First-principles data

compound	symmetry	case	theory	remark	computed bandgap energy [eV]	measured
hexagonal Ti4GaC2Se	No. 187	-	r2SCAN+D3(BJ)-ATM	-	0.00	-
AuSn3Sb	P21/c	-	DFT (LDA)	-	0.00	-
CaCu2Al2	P4/nmm	(100) surface, 4.1 Å film	DFT-HSE06	-	0.00	-
CoCrAs2	Pmn21	(100) surface, 6.9 Å film	DFT-HSE06	-	0.00	-
V5W4Ru	P4/mmm	-	HSE12s+SOC	-	0.00	-
hexagonal La6ZnBi2 (10-10) surface	No. 189	film thickness 7.5 Å	HISS	-	0.00	-
monoclinic Cu2SiSe3	No. 8	-	AK13	doubtful: so small a gap may close between the k-points	0.08	-
orthorhombic KCd2F5	No. 71	-	HISS	-	6.53	-
tetragonal BaAlSiF (100) surface	No. 129	film thickness 8.4 Å	GW (G0W0 from r2SCAN)	-	1.07	-
hexagonal Y3RhIn3Ge2	No. 189	-	DFT-HSE06	-	0.00	-
monoclinic CaNi2In2 (010) surface	No. 12	film thickness 11.9 Å	HSE12s	-	0.00	-
tetragonal CaRhIrSn2	No. 129	-	DFT-r2SCAN	-	0.00	-
Sr2SnS3	C2/c	(001) surface, 11.9 Å film	DFT-HSE06	-	2.49	-
monoclinic Sn3Si2CGe4	No. 5	-	ωB97X	-	4.54	-
TiTaMo3	Fmm2	(110) surface, 10.4 Å film	r2SCAN+SOC	-	0.00	-
TiW5PtAl	Pmm2	-	r2SCAN+SOC	-	0.00	-
YPt2In	-	(010)-cut slab, film thickness ~9 Å, plane indexed on the ordered lattice, Ga replacing the outermost In atoms	HISS	-	0.00	-
monoclinic SrCu3Ge2 (100) surface	No. 12	film thickness 21.3 Å	DFT-HSE06	-	0.00	-
monoclinic Ba2CaB2Se6	No. 12	-	GLLB-SC	-	3.36	-
orthorhombic H3InNF3	No. 39	-	r2SCAN+D3(BJ)	-	5.08	-
CaSc4Pd5	-	(110)-cut slab, film thickness ~9 Å, plane indexed on the ordered lattice, La replacing the outermost Ca atoms	optB88-vdW	-	0.00	-
Fe2B	I4/mcm	(100) surface, 5.0 Å film	DFT-r2SCAN	-	0.00	bulk Fe2B (I4/mcm): band gap 0 eV (a metal, no gap)
W2SnS4Se2	Cm	sheet, 1 layer	rev-vdW-DF2	-	0.33	-
orthorhombic NbW3	No. 71	-	DFT-PBEsol	-	0.00	-